Computed values

crystal; system; functional; Nb 4d weight in the excess-electron MO of the relaxed anion [%]; Cl 3p weight in the excess-electron MO of the relaxed anion [%]; proportion of the additional electron's orbital in the relaxed negative ion not described by the free atoms' occupied shells [%]; r_rms (added-electron orbital, anion at its optimized geometry) [Å]
gaseous NbCl5(NHMe2); name: pentachloro(dimethylamine)niobium; ωB97M-V//ωB97X-D3(BJ); 69; 25; 6; 1.6